At the rev-vdW-DF2 level, AlH3(N(CH3)3) adsorbed on Rh(111) precovered with 1.3 hfac per nm² (1.57 nm² cell, hfac: hexafluoroacetylacetonate) (remark: it may split as it lands) shows a q_ads (Bader) of 1.31 e, an adsorbate-induced work function change of -1.26 eV and a highest adsorbate normal-mode frequency (harmonic approximation) of 3055 cm^-1.
According to rev-vdW-DF2, CH2C(O)CHC(CH)O* → CHC(O)CHC(CH)O* + H* on Ir(100) (remark: not checked against measurements) has a surface reaction energy ΔE, each adsorbate in its own cell of -0.12 eV.
According to r²SCAN+rVV10, parallel bilayer GaSe sliding from the AbbA BccB to the AbbA CaaC configuration (out-of-plane pressure of 1 GPa, stacking labeled bottom to top, anions in uppercase) (remark: not checked against measurements) has a monolayer 2D elastic constant C12 of 20.4 N/m.
According to RPBE//rev-vdW-DF2, the reaction H2* → 2 H* on Si-terminated MnP-type RhSi(011) (axes b < a < c) precovered with 8.8 Cl per nm² (slab area 1.58 × 10⁻¹⁴ cm² per cell) (remark: the reactant is unbound in this method, so this means little) has a barrier height from the adsorbed reactant to the transition state of 0.10 eV.
At the r²SCAN-D4//ωB97X-D3(BJ) level, the reactant complex of the gas-phase abstraction Rh(EtCp)(chd) + Br → Rh(cyclo[C(CH2CH2)CHCHCHCH])(chd) + HBr (doublet; chd: 1,3-cyclohexadiene) (remark: not checked against measurements) shows a relative enthalpy at 298 K (vs. separated reactants) of -121.9 kJ/mol.
At the HSE06 level, oxygen interstitial near the heterointerface of an amorphous HfO2 film on amorphous In2O3 (a-HfO2 side, 2.5 Å from interface 1, nearest neighbors 2 Hf and 1 O (q = +2), 3 Hf (q = -2)) (remark: one site in one model; the defect moves or rebonds away from this site; its depth differs with its charge) shows a total spin moment in charge state -2 of 0.00 Bohr magnetons, a shortest bond length of the O atom, to Hf, charge state -2 of 2.068 angstrom and an IAO charge on the oxygen atom (q = -2) of -0.79 e.
According to HSE06, a Si dangling bond bonded to two O atoms and one Si atom near the interface between SiO2 and Si(111) (1.4 Å into the amorphous SiO2 from interface 1, total charge 0, reaction: Si• + H2 → Si-H + H) (remark: one path at one site in one model; an end point may not be fully relaxed; this method missed its lab check) has a reaction energy ΔEr with non-interacting reactants and non-interacting products of 0.71 eV.
At the HSE06 level, a W interstitial (W(i)) in monoclinic HfO2 (total magnetic moment 0 μB for q = +4 and 1 μB for q = +3) (remark: the spin is unsure; a lower electronic state was found; an unsure charge correction; the host also self-traps holes; such values missed their lab check) shows a free-to-bound emission linewidth at 0 K (hole capture in charge state +3) of 0.50 eV.
According to r²SCAN+rVV10, a surface O atom (bonded to 3 Ti; accepting an H bond from N; 0.1 Å below the adsorbate-free surface's top heavy atom; one of 3 alike) beside reacted Hf(NMe2)4 (turned into C8H27HfN4 (with H3 from the slab, on O)) on TiN(111) covered by 2/3 ML O + 1/3 ML OH, both on the N sites that continue the bulk lattice (θ = 0.62 nm⁻²) (remark: an idealized termination; other products may be lower) has a smallest bonded O–Ti distance of 2.00 angstrom, a longest O–Ti bond length of 2.03 angstrom and a H···acceptor distance of the hydrogen bond accepted from N of 1.42 angstrom.
According to r2SCAN, B at the Mg position adjacent to Ga at the Mg position (B(Mg)–Ga(Mg)) in Mg1 O1 (charge +2, Cs symmetry, atom: the defect's B, with 3 O and 3 Mg as neighbours) has an on-site IFC along the stiffest principal axis (rest of the lattice fixed) of 41.3 eV/Å², an intermediate principal value of the onsite force-constant tensor Φii (all other atoms clamped) of 40.8 eV/Å² and an on-site IFC (softest axis, other atoms fixed) of 17.2 eV/Å².
At the LC-ωPBE-D3(BJ)/SMD//B3LYP-D4 level, the combined attack of HF and H3O⁺ on a SiH(GeH3)2-GeH3 cluster representing SiGe with Si–Ge bond rupture in aqueous medium (1 M pre-complexed etchant, +3 explicit H2O, direct reaction, no adduct formed) (remark: this method missed its lab check; a lower path may exist; ωB97M-V's barriers for Ge and SiGe are far above those from measured etch rates) shows an overall free-energy barrier ΔG‡ (25 °C, largest climb from the reactants or any earlier minimum) of 151.6 kJ/mol and a log10(k_Eyring/s⁻¹) per bond at 25 °C with 1 mol/L pre-associated etchant of -13.8.
According to RPBE//r²SCAN+rVV10, the etch step CH2F2(g) → CH2F (on 1 Sb) + F (on 1 Ga) (CH2F2 breaking its C-F bond) on clean GaSb(110) surface (simulation box with 1.58 nm² in-plane area) (remark: not checked against measurements) has an adsorption energy of the pre-reaction complex (negative if exothermic) of 0.11 eV and an energy change on forming the product from the separated reactants of -0.28 eV.
According to r2SCAN, Mg at the Ga position adjacent to Si at the Ga position (Mg(Ga)–Si(Ga)) in Ga1 N1 (charge 0, C1 symmetry, local vibrational mode: the 2nd highest of 9, mainly a stretch of N-Si) (remark: may lie within the host's longitudinal optical band) has a change in harmonic wavenumber when the defect's silicon-28 atom is replaced by silicon-30 of -3.4 cm^-1 and a change in harmonic vibrational frequency upon ¹⁵N labeling of one ¹⁴N located 1.78 Å from the Si of the defect of -14.0 cm^-1.
According to r2SCAN, an O atom (bonded to 3 Ga; 3.25 Å from the defect) at interstitial H (charge -1; as a hydroxyl; nearest metals Zn at 2.3 Å, Ga at 2.3 Å, Ga at 2.4 Å, Ga at 2.7 Å and Ga at 3.0 Å) in amorphous ternary oxide containing gallium and zinc in a mole ratio of 5 to 1 (remark: not checked against measurements; a learned potential made the glass; metals trap two of the electrons; includes a lasting rearrangement of the glass; without the cell's charged background, about 0.2 eV higher per unit of positive charge; with the core hole its sign may differ) has an initial-state O 1s core-level binding energy shift relative to the O average in the defect-free film of -0.46 eV and an O 1s binding energy shift without final-state effects, relative to the same atom in the absence of the defect of -0.10 eV.
According to PBE0-D3(BJ)/SMD//B3LYP-D4, NH3-promoted Si–O hydrolysis in water of Si(CH3)2(OH)-OSi(OH)3 (a cluster model of low-k organosilicate glass) (3 extra explicit H2O, [etchant] = 1 M, associative pathway) (remark: this method missed its lab check; the change with temperature is unreliable) has a log10 of the reaction rate per bond in 1/s from the Eyring equation at 80 °C with 1 M etchant of -2.1.
According to DD-r²SCAN + one-dimensional multiphonon theory with HSE06 coupling, Hf at the Si position adjacent to Mg at the Si position (Hf(Si)–Mg(Si)) in beta-Si3N4 [P63/m, no. 176] (total magnetic moment 0 μB for q = 0 and 1 μB for q = -1) (remark: one vibration describes it poorly; other routes probably dominate; such values missed their lab check badly, and real capture can be far faster) has a σp(T = 300 K) for direct multiphonon capture of a hole at a defect of charge -1 of 1.1e-15 cm².
At the rev-vdW-DF2 level, HCOOH adsorbed on Ru(10-15) precovered with 1.2 chd per nm² (1.69 nm² cell, chd: 1,3-cyclohexadiene) shows a q_ads (Bader) of -0.51 e, an adsorbate-induced work function change of 0.05 eV and a highest adsorbate normal-mode frequency (harmonic approximation) of 3411 cm^-1.
At the r²SCAN+rVV10 level, wurtzite GaN with 16.7% Ca and 16.7% Zr on the cation sublattice ((0001) layer biaxially strained by +2%, one Ga32Ca8Zr8N48 quasirandom cell, no configurational averaging) shows an effective coordination number of nitrogen of 3.6 and a mean N bond length of 2.012 angstrom.
At the LDA on r²SCAN+rVV10 geometries level, a TiN(001)/P4mm-PbZr0.5Ti0.5O3(001)/TiN(001) capacitor under short-circuit boundary conditions (16 cation planes thick, ending in (Zr,Ti)O2 below and PbO above, ordered alloy, rock-salt TiN strained to fit the film, abrupt single-domain model, polarized toward the top interface) (remark: the same calculation in HSE06 missed its lab check; the electrode is strained by up to 5.5%; sensitive to spin; a band edge may be pinned at the Fermi level) shows a conduction-band offset from the electrode Fermi level (P away from the interface) of 0.22 eV, an n-type Schottky barrier with polarisation pointing towards the interface of 0.20 eV, a hole barrier height for polarization directed away from the interface of 2.12 eV and a hole Schottky barrier height with polarization pointing toward the interface of 2.14 eV.
According to r²SCAN ΔSCF on r²SCAN+rVV10 geometries, a C atom (bonded to 3 H and C; 2.5 Å above the adsorbate-free surface's top heavy atom) of intact adsorbed AlEt3 on clean AlN(10-10) (θ = 1.08 nm⁻²) (remark: its lab check passed, but had no case like this; partly dissociated, with a bond stretched by over 18%; at best metastable, as a reacted form is lower) has a C 1s BE (vs. E_vac of the adsorbate-free surface, one-point calibration to experiment) of 289.79 eV.
At the r²SCAN + T-matrix and Boltzmann transport level, a Ni interstitial (Ni(i)) in bixbyite In2O3 [Ia-3, no. 206] (1 × 10^20 defects per cm^3, each with charge +2 and 2 unpaired electrons, no phonon scattering by free carriers) (remark: this method missed its lab check on dopants that give free carriers; the defect's scattering is probably a little low; leaves out scattering by the defect's spin or reorientation) shows a LTC at 300 K with the defect modelled as massless and altering only the interatomic force constants of 11.7 W/(m K).
At the ωB97X-D3(BJ) level, the OsO4 + BCl3 → OsO3(BCl2O)Cl addition transition state in the gas phase (step 1 of the 2-step singlet mechanism) shows a magnitude of ν_imag of 123 cm^-1 and a net Hirshfeld charge on the first reactant moiety of 0.25 e.
According to r²SCAN+rVV10 with HSE06 band edges, La on Mo's site in 2H-MoTe2 [P63/mmc] (remark: the carriers may be the host's own; less sure for a partly filled d or f shell; this method missed its lab check) has an E(-/0) - E_VBM of 0.51 eV, an E_CBM - E(-/0) of 0.68 eV, an E(2-/-) - E_VBM of 0.79 eV and an E_CBM - E(2-/-) of 0.40 eV.
According to optB88-vdW//rev-vdW-DF2, TaF5* → TaF4* + F* over Al-terminated Al3Ta(110) in the presence of 3.6 CH3CH(CH2)CH3 per nm² (slab area 1.4 × 10⁻¹⁴ cm² per cell) (remark: the same calculation in rev-vdW-DF2 missed its lab check on clean surfaces' barriers; the layer rearranges into a higher form than its reference, and a lower one may exist; any barrier to entering the layer is left out) has a TS energy vs. gas-phase reactant of -1.28 eV.
According to LAK on r²SCAN geometries, an O atom (bonded to 4 Zn; 3.91 Å from the defect) at interstitial H (charge +1; as a hydroxyl; nearest metals Zn at 2.5 Å, Zn at 2.5 Å, Ga at 2.7 Å, Zn at 2.9 Å and Zn at 3.3 Å) in amorphous ternary oxide containing gallium and zinc in a mole ratio of 1 to 5 (remark: such values missed their lab check; a learned potential made the glass) has an oxygen-17 quadrupolar coupling C_Q of 2.20 MHz.
At the B2GP-PLYP-D3(BJ)//ωB97X-D3(BJ) level, the fragmentation of gaseous Sb(NCO)3 into Sb(NCO)2 and NCO⁻ upon electron capture (remark: not checked against measurements) shows a thermodynamic threshold (T = 0 K) of -0.09 eV.
At the PBEsol + harmonic transition-state theory on rescaled r²SCAN geometries and vibrations level, a single H atom inserted into amorphous Ru70Ta30 (averaged over the simulated samples, no tunneling contribution) (remark: the same calculation in r2SCAN missed its lab check on diffusion barriers; for H in metallic glasses such barriers are mostly above the measured ones; a learned potential made the glass; may be off by several orders of magnitude) shows a log10 diffusivity (m²/s, 25 °C) of -16.9, a log10 diffusivity (m²/s, 100 °C) of -14.8 and a log10 diffusivity (m²/s, 400 °C) of -11.2.
According to r2SCAN, an O atom (bonded to 1 In, 1 Ga and 1 Zn; 3.60 Å from the defect) at interstitial H (charge +1; as a hydroxyl; nearest metals Zn at 2.4 Å, Ga at 2.5 Å, In at 2.6 Å, In at 2.8 Å and In at 2.9 Å) in amorphous In-Ga-Zn oxide (In:Ga:Zn = 4:1:1) (remark: not checked against measurements; a learned potential made the glass; without the cell's charged background, about 0.2 eV higher per unit of positive charge; with the core hole its sign may differ) has an initial-state O 1s core-level binding energy shift relative to the O average in the defect-free film of -0.06 eV and an O 1s binding energy shift without final-state effects, relative to the same atom in the absence of the defect of 0.07 eV.
According to r²SCAN+rVV10, monoclinic (P21/c) Hf0.5Zr0.5O2 with Ti on 12.5% of the cation sites (clamped to the polar phase's (111) plane at -2% biaxial strain, in its own lowest orientation, one quasi-random Hf14Zr14Ti4O64 cell) (remark: not checked against measurements; the monoclinic phase is strongly distorted) has a mean static dielectric constant at fixed strain of 26.0, a static permittivity normal to the film at fixed strain, with its long axis at about 55° to the film's normal, its twofold axis at about 55° to the film's normal and the normal within its acute angle of 24.8, an average ion-clamped dielectric constant ε∞ of 4.93, a minimum principal value of the static relative permittivity tensor at fixed strain of 16.6, an intermediate principal low-frequency dielectric constant at constant strain, ionic plus electronic of 26.0 and an ε_max^S (static, largest principal value) of 35.2.
According to HSE06 on r²SCAN+rVV10 geometries, barium and tungsten co-doped o-HfO2 (Pbcn), dopant contents 6.25% Ba and 6.25% W of cation sites (zero external stress, random alloy modelled by one Hf28Ba2W2O64 SQS) (remark: not checked against measurements) has a computed bandgap (counting any defect levels) of 4.24 eV.
According to r²SCAN molecular dynamics, the recoil ejection of Si(OH)2 from the surface of bare low-quartz SiO2(0001), reconstructed with surface siloxane bridges, plus 4.9 added HF per nm² (19.47 eV center-of-mass recoil of Si(OH)2 along the outward normal, with its Si atom 1.32 Å below the highest atom and 2 Si-O bonds to the substrate, cell area 1.44 nm², T = 0 K, one trajectory) has an increase in potential energy at t = 6.94 fs of 2.46 eV, an increase in potential energy at t = 14.11 fs of 5.58 eV, an increase in potential energy at t = 23.1 fs of 8.61 eV, an increase in potential energy at t = 34.56 fs of 11.34 eV, an increase in potential energy at t = 54.28 fs of 11.52 eV and an increase in potential energy at t = 81.61 fs of 13.59 eV.
At the HSE06 level, Al at the Zr position adjacent to La at the Zr position (Al(Zr)–La(Zr)) in monoclinic ZrO2 (charge -1, spin 1/2, about C1 symmetry, nucleus: Al with 6 O at 1.86 to 2.16 Å, part of the defect, 1.88 Å from the atom with the most spin) (remark: this charge is never the stable one; the isotropic part lacks core polarization) shows a smallest-magnitude principal value of the ²⁷Al hyperfine tensor of -10.9 MHz, a principal ²⁷Al hyperfine coupling of second-largest magnitude of -13.1 MHz and a principal ²⁷Al hyperfine coupling of largest magnitude of -13.7 MHz.